Compound & Symmetry & Method & Remark & Result \\
\hline
Fe2MnAl & Immm & r2SCAN & - & Bader partial charge averaged over Fe sites -0.46 e; Bader partial charge averaged over Mn sites -0.20 e; Bader partial charge averaged over Al sites 1.11 e \\
Sc₂HfAs₂ & P4/mbm & r2SCAN & - & Bader partial charge averaged over Sc sites 1.47 e; Bader partial charge averaged over Hf sites 0.72 e; Bader partial charge averaged over As sites -1.83 e \\
Rh4Ir2Pt3 & C2/m & r2SCAN & - & Bader partial charge averaged over Rh sites 0.15 e; Bader partial charge averaged over Ir sites 0.03 e; Bader partial charge averaged over Pt sites -0.21 e \\
Co₇Al₃ & C2/m & r2SCAN & metallic, and in good metals electrons carry most of the heat & B/G 1.64; speed of sound (longitudinal) 6.70 km/s; transverse wave speed cT 3.89 km/s; vm 4.31 km/s; TD 570 K; minimum phonon thermal conductivity 1.6 W/mK \\
VCrInC & P3̄m1 & r2SCAN & - & electron occupation of the 5p subshell per indium atom 2.3; occupied In 5p band center relative to the Fermi level -3.52 eV; electron occupation of the 2p subshell per carbon atom 3.3; occupied C 2p band center relative to the Fermi level -4.53 eV \\
LiNpSeS & R3m & r2SCAN & - & average electron effective mass 0.31 m0 \\
YTiGe₃ & P6₃/mmc & r2SCAN & metallic, and in good metals electrons carry most of the heat & B/G 1.81; speed of sound (longitudinal) 5.37 km/s; transverse wave speed cT 3.03 km/s; vm 3.37 km/s; TD 374 K; minimum phonon thermal conductivity 0.88 W/mK \\
Y₂Cu₄ZnGe₃ & P4̄m2 & r2SCAN & - & ε′(633 nm) -0.04; absorptive part ε2 of the complex permittivity for 633 nm light 12 \\